| compound | symmetry | case | functional | remark | work function [eV] |
|---|---|---|---|---|---|
| rhombohedral PtPd2Te3Se3 | R3 | ultrathin sheet, 4L | vdW-DF3-opt1 | doubtful | 4.70 |